a search for hops corrected in HSE06 (with a learned potential, which alone relaxed some or all structures) predicts that trigonal K₂Ga₄O₇ (space group P3̄1m) has a migration barrier for interstitial Cu along the easiest path, by HSE06 of 0.351 eV. HSE06 (on a learned potential's structures, which DFT didn't relax again where its forces were small, with any size correction from that potential's own relaxations, and in HSE06's lattice) gives orthorhombic Ga₂AlN₃ (space group Cmc2₁) (ion: Cu, by: interstitial, directions: 1) a migration barrier for interstitial Cu along the easiest path, by HSE06 of 0.681 eV. HSE06 (on a learned potential's structures, which DFT didn't relax again where its forces were small, with any size correction from that potential's own relaxations, and in HSE06's lattice) predicts that orthorhombic MgInGaO₄ (space group Imma) (ion: Cu, by: interstitial, directions: 1) has a migration barrier for interstitial Cu along the easiest path, by HSE06 of 0.425 eV. a search for hops corrected in HSE06 (with a learned potential, which alone relaxed some or all structures) gives Cd2Nb2O7 (space group Fd-3m) a migration barrier for interstitial Cu along the easiest path, by HSE06 of 1.671 eV. HSE06 (on a learned potential's structures, which DFT didn't relax again where its forces were small, with any size correction from that potential's own relaxations, and in HSE06's lattice) predicts that beta-K2SO4-type barium orthosilicate has a migration barrier for interstitial Cu along the easiest path, by HSE06 of 0.806 eV. a search for hops corrected in HSE06 (with a learned potential, which alone relaxed some or all structures) gives Co3Fe4(PO4)6 (space group P-1) (ion: Cu, by: interstitial, directions: 1) a migration barrier for interstitial Cu along the easiest path, by HSE06 of 1.641 eV. a search for hops corrected in HSE06 (with a learned potential, which alone relaxed some or all structures) predicts that tetragonal BaCd₂V₂O₈ (space group I4₁/acd) has a migration barrier for interstitial Cu along the easiest path, by HSE06 of 0.538 eV. a search for hops corrected in HSE06 (with a learned potential, which alone relaxed some or all structures) gives Th(TeO3)2 (space group P21/c) a migration barrier for interstitial Cu along the easiest path, by HSE06 of 0.621 eV.